First-principles data

Q: What does PET-MAD-S 1.6 (machine-learned potential) give for SiSeO [I212121] (remark: doubtful: the cell and its end members may not have kept one structure)?
A: The E_mix (ref. SiO2 and SiSe2, both I-42d) is 148.3 meV per atom.